One CH4 molecule in hydrogenated amorphous silicon carbonitride (SiCN:H) with 39% H (modelled as Si36N22C28H54) (at one cell's bottleneck, in a ring of 13 Si, 10 C and 3 N atoms, centred 1.67 Å from the nearest atom of the undisturbed glass, closest contact H to H 1.75 Å, at the transition state) was studied in r²SCAN+rVV10 (remark: the glass is a bond-switching model), where its 13th highest harmonic vibrational wavenumber of the guest in the rigid glass equals 230 cm-1 and its 14th highest harmonic vibrational wavenumber of the guest in the rigid glass equals 210 cm-1.
One NO molecule in hydrogenated amorphous carbon (a-C:H) with 36% H (modelled as C96H54) (at one cell's lowest site, centred 2.57 Å from the nearest atom of the undisturbed glass, closest contact O to H 2.45 Å, at rest) was studied in r²SCAN+rVV10 (remark: the glass is a bond-switching model; the search can miss sites where the gas takes an electron or reacts), where its highest harmonic vibrational wavenumber of the guest in the rigid glass equals 1840 cm-1, its 2nd highest harmonic eigenfrequency of the guest with the glass immobilised equals 190 cm-1, its 3rd largest harmonic wavenumber of the guest species with the host immobilized equals 90 cm-1, its 4th highest harmonic vibrational wavenumber of the guest in the rigid glass equals 90 cm-1, its 5th highest harmonic vibrational wavenumber of the guest in the rigid glass equals 70 cm-1 and its 6th highest harmonic vibrational wavenumber of the guest in the rigid glass equals 60 cm-1.
One HCl molecule in organosilicate glass (SiCOH) with CH2 as a quarter of its bridges (modelled as Si32C16O48H32) (at one cell's bottleneck, in a ring of 9 Si, 3 C and 6 O atoms, centred 2.11 Å from the nearest atom of the undisturbed glass, closest contact H to O 1.87 Å, at the transition state) was studied in r²SCAN+rVV10 (remark: the glass is a bond-switching model; the top is approximate, as no saddle converged), where its highest harmonic vibrational wavenumber of the guest in the rigid glass equals 2680 cm-1, its 2nd highest harmonic eigenfrequency of the guest with the glass immobilised equals 600 cm-1, its 3rd largest harmonic wavenumber of the guest species with the host immobilized equals 350 cm-1, its 4th highest harmonic vibrational wavenumber of the guest in the rigid glass equals 200 cm-1 and its 5th highest harmonic vibrational wavenumber of the guest in the rigid glass equals 110 cm-1.
Within r²SCAN+rVV10, one N2 molecule in glassy ZrO2 (at one cell's bottleneck, centred 1.51 Å from the nearest atom of the undisturbed glass, closest contact N to O 2.03 Å, at the transition state) (remark: a learned potential made the glass; for the intact gas, which may also react with the glass; one of the path's saddles is unconfirmed, so the barrier may be too low; a lower path may be missing) is found to have a highest harmonic vibrational wavenumber of the guest in the rigid glass of 2230 cm-1, a 2nd highest harmonic eigenfrequency of the guest with the glass immobilised of 520 cm-1, a 3rd largest harmonic wavenumber of the guest species with the host immobilized of 440 cm-1, a 4th highest harmonic vibrational wavenumber of the guest in the rigid glass of 330 cm-1 and a 5th highest harmonic vibrational wavenumber of the guest in the rigid glass of 200 cm-1.
Within r²SCAN+rVV10, one NH3 molecule in glassy SiO2 (at one cell's lowest site, centred 2.22 Å from the nearest atom of the undisturbed glass, closest contact N to Si 2.02 Å, at rest) (remark: a learned potential made the glass) is found to have a highest harmonic vibrational wavenumber of the guest in the rigid glass of 3520 cm-1, a 2nd highest harmonic eigenfrequency of the guest with the glass immobilised of 3510 cm-1, a 3rd largest harmonic wavenumber of the guest species with the host immobilized of 3410 cm-1, a 4th highest harmonic vibrational wavenumber of the guest in the rigid glass of 1630 cm-1, a 5th highest harmonic vibrational wavenumber of the guest in the rigid glass of 1630 cm-1 and a 6th highest harmonic vibrational wavenumber of the guest in the rigid glass of 1300 cm-1.
One NH3 molecule in Si32P4O74 supercell representing PSG with Si/P = 8 (at one cell's lowest site, centred 2.22 Å from the nearest atom of the undisturbed glass, closest contact H to O 1.91 Å, at rest) was studied in r²SCAN+rVV10 (remark: the glass is a bond-switching model), where its highest harmonic vibrational wavenumber of the guest in the rigid glass equals 3520 cm-1, its 2nd highest harmonic eigenfrequency of the guest with the glass immobilised equals 3360 cm-1, its 3rd largest harmonic wavenumber of the guest species with the host immobilized equals 3300 cm-1, its 4th highest harmonic vibrational wavenumber of the guest in the rigid glass equals 1650 cm-1, its 5th highest harmonic vibrational wavenumber of the guest in the rigid glass equals 1620 cm-1 and its 6th highest harmonic vibrational wavenumber of the guest in the rigid glass equals 1330 cm-1.
Within r²SCAN+rVV10, one Ne atom in amorphous Al2O3 (at one cell's bottleneck, in a ring of 6 Al and 6 O atoms, centred 0.68 Å from the nearest atom of the undisturbed glass, closest contact Ne to O 2.17 Å, at the transition state) (remark: a learned potential made the glass; bonds of the glass change) is found to have a highest harmonic vibrational wavenumber of the guest in the rigid glass of 420 cm-1 and a 2nd highest harmonic eigenfrequency of the guest with the glass immobilised of 260 cm-1.
Within r²SCAN+rVV10, one H2O molecule in glassy Zr2Al2O7 (at one cell's lowest site, centred 2.06 Å from the nearest atom of the undisturbed glass, closest contact H to O 1.32 Å, at rest) (remark: a learned potential made the glass; bonds of the glass change; for the intact gas, which may also react with the glass) is found to have a highest harmonic vibrational wavenumber of the guest in the rigid glass of 3650 cm-1, a 2nd highest harmonic eigenfrequency of the guest with the glass immobilised of 1680 cm-1, a 3rd largest harmonic wavenumber of the guest species with the host immobilized of 1440 cm-1, a 4th highest harmonic vibrational wavenumber of the guest in the rigid glass of 1230 cm-1, a 5th highest harmonic vibrational wavenumber of the guest in the rigid glass of 820 cm-1 and a 6th highest harmonic vibrational wavenumber of the guest in the rigid glass of 740 cm-1.
Within r²SCAN+rVV10, one H2O molecule in glassy Si4O5N2 (at one cell's lowest site, centred 2.26 Å from the nearest atom of the undisturbed glass, closest contact H to O 2.05 Å, at rest) (remark: a learned potential made the glass; for the intact gas, which may also react with the glass) is found to have a highest harmonic vibrational wavenumber of the guest in the rigid glass of 3680 cm-1, a 2nd highest harmonic eigenfrequency of the guest with the glass immobilised of 3570 cm-1, a 3rd largest harmonic wavenumber of the guest species with the host immobilized of 1590 cm-1, a 4th highest harmonic vibrational wavenumber of the guest in the rigid glass of 810 cm-1, a 5th highest harmonic vibrational wavenumber of the guest in the rigid glass of 620 cm-1 and a 6th highest harmonic vibrational wavenumber of the guest in the rigid glass of 440 cm-1.
Within r²SCAN+rVV10, one triplet O2 molecule in hydrogen-free a-SiOC containing 9 at.% carbon (Si42C10O64 cell) (at one cell's lowest site, centred 3.04 Å from the nearest atom of the undisturbed glass, closest contact O to O 3.04 Å, at rest) (remark: the glass is a bond-switching model; the search can miss sites where the gas takes an electron or reacts) is found to have a highest harmonic vibrational wavenumber of the guest in the rigid glass of 1640 cm-1, a 2nd highest harmonic eigenfrequency of the guest with the glass immobilised of 110 cm-1, a 3rd largest harmonic wavenumber of the guest species with the host immobilized of 70 cm-1, a 4th highest harmonic vibrational wavenumber of the guest in the rigid glass of 60 cm-1, a 5th highest harmonic vibrational wavenumber of the guest in the rigid glass of 50 cm-1 and a 6th highest harmonic vibrational wavenumber of the guest in the rigid glass of 40 cm-1.
One He atom in glassy Si2N2O (at one cell's lowest site, centred 3.08 Å from the nearest atom of the undisturbed glass, closest contact He to O 3.08 Å, at rest) was studied in r²SCAN+rVV10 (remark: a learned potential made the glass), where its highest harmonic vibrational wavenumber of the guest in the rigid glass equals 110 cm-1 and its 2nd highest harmonic eigenfrequency of the guest with the glass immobilised equals 80 cm-1.
Within r²SCAN+rVV10, one H2O molecule in glassy Ta3N5 (at one cell's lowest site, centred 2.25 Å from the nearest atom of the undisturbed glass, closest contact H to N 1.71 Å, at rest) (remark: a learned potential made the glass; for the intact gas, which may also react with the glass) is found to have a highest harmonic vibrational wavenumber of the guest in the rigid glass of 3490 cm-1, a 2nd highest harmonic eigenfrequency of the guest with the glass immobilised of 2780 cm-1, a 3rd largest harmonic wavenumber of the guest species with the host immobilized of 1590 cm-1, a 4th highest harmonic vibrational wavenumber of the guest in the rigid glass of 850 cm-1, a 5th highest harmonic vibrational wavenumber of the guest in the rigid glass of 710 cm-1 and a 6th highest harmonic vibrational wavenumber of the guest in the rigid glass of 600 cm-1.
Within r²SCAN+rVV10, one Ar atom in glassy Si3N4 (at one cell's bottleneck, in a ring of 6 Si and 6 N atoms, centred 1.08 Å from the nearest atom of the undisturbed glass, closest contact Ar to Si 2.13 Å, at the transition state) (remark: a learned potential made the glass; bonds of the glass change) is found to have a highest harmonic vibrational wavenumber of the guest in the rigid glass of 420 cm-1 and a 2nd highest harmonic eigenfrequency of the guest with the glass immobilised of 250 cm-1.
One N2 molecule in amorphous SiO2 with one OH group per six Si atoms (Si36O75H6 model) (at one cell's bottleneck, centred 0.96 Å from the nearest atom of the undisturbed glass, closest contact N to H 2.12 Å, at the transition state) was studied in r²SCAN+rVV10 (remark: the glass is a bond-switching model; the barrier is only a lower bound for its path), where its highest harmonic vibrational wavenumber of the guest in the rigid glass equals 2500 cm-1, its 2nd highest harmonic eigenfrequency of the guest with the glass immobilised equals 240 cm-1, its 3rd largest harmonic wavenumber of the guest species with the host immobilized equals 220 cm-1, its 4th highest harmonic vibrational wavenumber of the guest in the rigid glass equals 120 cm-1 and its 5th highest harmonic vibrational wavenumber of the guest in the rigid glass equals 90 cm-1.
One N2 molecule in a-SiN:H with 20 at.% H (Si44N62H26 model) (at one cell's bottleneck, in a ring of 9 Si and 9 N atoms, centred 1.68 Å from the nearest atom of the undisturbed glass, closest contact N to H 2.06 Å, at the transition state) was studied in r²SCAN+rVV10 (remark: the glass is a bond-switching model; for the intact gas, which may also react with the glass), where its highest harmonic vibrational wavenumber of the guest in the rigid glass equals 2440 cm-1, its 2nd highest harmonic eigenfrequency of the guest with the glass immobilised equals 310 cm-1, its 3rd largest harmonic wavenumber of the guest species with the host immobilized equals 250 cm-1, its 4th highest harmonic vibrational wavenumber of the guest in the rigid glass equals 220 cm-1 and its 5th highest harmonic vibrational wavenumber of the guest in the rigid glass equals 170 cm-1.
Within r²SCAN+rVV10, one CO2 molecule in Si27C18O45H54 model of porous organosilicate glass (SiCOH) with two methyls for every three silicon atoms (at one cell's lowest site, centred 2.83 Å from the nearest atom of the undisturbed glass, closest contact O to H 2.72 Å, at rest) (remark: the glass is a bond-switching model) is found to have a 7th highest harmonic vibrational wavenumber of the guest in the rigid glass of 80 cm-1, a 8th highest harmonic vibrational wavenumber of the guest in the rigid glass of 60 cm-1 and a 9th highest harmonic vibrational wavenumber of the guest in the rigid glass of 30 cm-1.